formula  case  theory  remark  result
Ge in place of one Ni atom in the top plane of the ferromagnetic Ni(111) surface  -  r2SCAN+rVV10 on rescaled rev-vdW-DF2 geometries  the same calculation in rev-vdW-DF2 missed its lab check on pure metals  substitution energy (Ge taken from solid Ge, Ni returned to ferromagnetic solid Ni) -1.54 eV; segregation energy (from the like site 4.0 Å deep, negative if this site is favored) -0.74 eV
Zn in place of one Si atom 0.6 Å below the Si-terminated hexagonal MoSi2(10-11) surface  -  BEEF-vdW on rescaled rev-vdW-DF2 geometries  the same calculation in rev-vdW-DF2 missed its lab check on pure metals  substitution energy (Zn taken from solid Zn, Si returned to solid Si) 0.35 eV; segregation energy (from the like site 4.5 Å deep, negative if this site is favored) -0.65 eV
Sn in place of one Si atom 4.9 Å below the Ni/Si-terminated NiSi(111) surface  axes b < a < c  rev-vdW-DF2  this method missed its lab check on pure metals  substitution energy (Sn taken from solid α-Sn, Si returned to solid Si) 1.21 eV
Cu in place of one Mo atom 4.6 Å below the Mo(100) surface  -  RPBE on rescaled rev-vdW-DF2 geometries  the same calculation in rev-vdW-DF2 missed its lab check on pure metals  substitution energy (Cu taken from solid Cu, Mo returned to solid Mo) 1.27 eV
Al3Sc(111) slab with one In atom substituted at the Al site 4.9 Å below its Al/Sc-terminated surface  -  BEEF-vdW on rescaled rev-vdW-DF2 geometries  the same calculation in rev-vdW-DF2 missed its lab check on pure metals  substitution energy (In taken from gaseous InH3 minus 3/2 H2, Al returned to solid Al) -1.43 eV
ruthenium incorporated at one Al lattice site 1.1 Å beneath the Al3Ti(110) surface (Al-terminated)  -  rev-vdW-DF2  this method missed its lab check on pure metals  substitution energy (Ru taken from solid Ru, Al returned to solid Al) 0.05 eV; segregation energy (from the like site 4.0 Å deep, negative if this site is favored) -0.76 eV
Zn in place of one Cu atom 2.1 Å below the Cu(111) surface  -  RPBE on rescaled rev-vdW-DF2 geometries  the same calculation in rev-vdW-DF2 missed its lab check on pure metals  substitution energy (Zn taken from solid Zn, Cu returned to solid Cu) -0.19 eV; segregation energy (from the like site 4.1 Å deep, negative if this site is favored) 0.02 eV
substitutional W on the Si site 3.1 Å below the Ni-terminated δ-Ni2Si(100) surface  shortest axis b, longest axis c  rev-vdW-DF2  this method missed its lab check on pure metals; the clean slab may be magnetic  substitution energy (W taken from solid W, Si returned to solid Si) 2.73 eV
Al in place of one Rh atom in the top plane of the Rh(110) surface  -  r2SCAN+rVV10 on rescaled rev-vdW-DF2 geometries  the same calculation in rev-vdW-DF2 missed its lab check on pure metals  substitution energy (Al taken from solid Al, Rh returned to solid Rh) -2.46 eV
one Ru atom replacing one Si atom 3.1 Å under the Si-terminated (111) face of TiSi2 in the C54 structure  lattice constants ordered a < b < c  BEEF-vdW on rescaled rev-vdW-DF2 geometries  the same calculation in rev-vdW-DF2 missed its lab check on pure metals; the clean surface is partly reconstructed  substitution energy (Ru taken from solid Ru, Si returned to solid Si) 0.63 eV; segregation energy (from the like site 4.4 Å deep, negative if this site is favored) -0.41 eV
Sb_Ir in the outermost atomic layer of Ir(111)  Sb does not stay on-site when relaxed  rev-vdW-DF2  this method missed its lab check on pure metals  substitution energy (Sb taken from gaseous SbH3 minus 3/2 H2, Ir returned to solid Ir) -2.57 eV; segregation energy (from the like site 4.4 Å deep, negative if this site is favored) -2.46 eV
Ru in place of one Si atom in the top plane of the Ru/Si-terminated CsCl-type RuSi(110) surface  -  r2SCAN+rVV10 on rescaled rev-vdW-DF2 geometries  the same calculation in rev-vdW-DF2 missed its lab check on pure metals  substitution energy (Ru taken from solid Ru, Si returned to solid Si) 2.61 eV; segregation energy (from the like site 4.2 Å deep, negative if this site is favored) -0.48 eV
In-for-Ta substitution in amorphous Ta2N  mean value over the sites sampled  RPBE on r2SCAN geometries  not checked against measurements; a learned potential made the glass  substitution energy (against bulk In and bulk Ta) 2.28 eV
Cu_Co in CoAl(110) (Al/Co-terminated, site depth 2.1 Å)  -  rev-vdW-DF2  this method missed its lab check on pure metals  substitution energy (Cu taken from solid Cu, Co returned to ferromagnetic solid Co) 0.57 eV; segregation energy (from the like site 4.1 Å deep, negative if this site is favored) -0.43 eV
Ge_Ru in the outermost atomic layer of Ru(0001)  -  rev-vdW-DF2  this method missed its lab check on pure metals  substitution energy (Ge taken from solid Ge, Ru returned to solid Ru) -1.51 eV; segregation energy (from the like site 4.2 Å deep, negative if this site is favored) -1.82 eV
Ag_Al in γ-TiAl(110) (Al termination, depth 2.7 Å)  indices in the basis of the four-atom cell's lattice vectors  RPBE on rescaled rev-vdW-DF2 geometries  the same calculation in rev-vdW-DF2 missed its lab check on pure metals  substitution energy (Ag taken from solid Ag, Al returned to solid Al) 0.88 eV; segregation energy (from the like site 5.5 Å deep, negative if this site is favored) -0.08 eV
iridium incorporated at one Si lattice site 1.5 Å beneath the CoSi2(111) surface (Si-terminated)  -  r2SCAN+rVV10 on rescaled rev-vdW-DF2 geometries  the same calculation in rev-vdW-DF2 missed its lab check on pure metals; the thin clean slab is slightly more stable with its upper planes slid  substitution energy (Ir taken from solid Ir, Si returned to solid Si) 0.68 eV; segregation energy (from the like site 6.1 Å deep, negative if this site is favored) 0.26 eV
NiAl(110) slab with one Pd atom substituted at the Al site 2.1 Å below its Al/Ni-terminated surface  -  RPBE on rescaled rev-vdW-DF2 geometries  the same calculation in rev-vdW-DF2 missed its lab check on pure metals  substitution energy (Pd taken from solid Pd, Al returned to solid Al) 0.96 eV; segregation energy (from the like site 4.2 Å deep, negative if this site is favored) 0.18 eV
As in place of one Si atom in the top plane of the Si-terminated IrSi(011) surface  axes b < a < c  BEEF-vdW on rescaled rev-vdW-DF2 geometries  the same calculation in rev-vdW-DF2 missed its lab check on pure metals  substitution energy (As taken from gaseous AsH3 minus 3/2 H2, Si returned to solid Si) -0.74 eV
N_Ir in IrAl(110) (Al/Ir-terminated, site depth 4.4 Å)  N does not stay on-site when relaxed  r2SCAN+rVV10 on rescaled rev-vdW-DF2 geometries  the same calculation in rev-vdW-DF2 missed its lab check on pure metals  substitution energy (N taken from gaseous NH3 minus 3/2 H2, Ir returned to solid Ir) 4.15 eV
Sn_Al in the topmost plane of θ-CuAl2(001) (Al termination)  -  BEEF-vdW on rescaled rev-vdW-DF2 geometries  the same calculation in rev-vdW-DF2 missed its lab check on pure metals  substitution energy (Sn taken from solid α-Sn, Al returned to solid Al) -0.24 eV; segregation energy (from the like site 4.7 Å deep, negative if this site is favored) -1.04 eV
S in place of one Si atom in the top plane of the Si-terminated MnP-type RhSi(011) surface  shortest axis b, longest axis c  rev-vdW-DF2  this method missed its lab check on pure metals  substitution energy (S taken from gaseous H2S minus H2, Si returned to solid Si) -0.27 eV
Ge in place of one Al atom 4.2 Å below the Al/Ru-terminated RuAl(110) surface  -  r2SCAN+rVV10 on rescaled rev-vdW-DF2 geometries  the same calculation in rev-vdW-DF2 missed its lab check on pure metals; the slab may have a lower magnetic state  substitution energy (Ge taken from solid Ge, Al returned to solid Al) 0.47 eV
Si-terminated PtSi(011) slab with one Pt atom substituted for Si in its uppermost atomic plane  shortest axis b, longest axis c  BEEF-vdW on rescaled rev-vdW-DF2 geometries  the same calculation in rev-vdW-DF2 missed its lab check on pure metals  substitution energy (Pt taken from solid Pt, Si returned to solid Si) 0.97 eV; segregation energy (from the like site 5.1 Å deep, negative if this site is favored) -0.04 eV